Computed values

HSE06 run on wurtzite AlN, nitrogen–aluminum divacancy (VN–VAl), charge +1, spin 1/2, about C1 symmetry, nucleus: Al with 4 N at 1.87 to 1.90 Å, 1.87 Å from the atom with the most spin finished: quadrupole coupling constant CQ(²⁷Al) = 3.88 MHz, quadrupole asymmetry parameter = 0.65, integrated spin magnetization in the atom's Voronoi volume = -0.001 electrons, PAW-sphere s spin population of the atom = -0.003 electrons, p contribution to the site's PAW-sphere spin magnetisation = -0.005 electrons, atomic d spin population ρd (PAW sphere) = 0.004 electrons
PBEsol on HSE06 geometries run on α-Al2O3 in R-3c, interstitial N, charge +2, spin 1/2, about C1 symmetry, nucleus: Al with 6 O at 1.81 to 2.03 Å, 2.55 Å from the atom with the most spin (remark: a lower, rearranged state exists) finished: quadrupole coupling constant CQ(²⁷Al) = 4.01 MHz, integrated spin magnetization in the atom's Voronoi volume = 0.009 electrons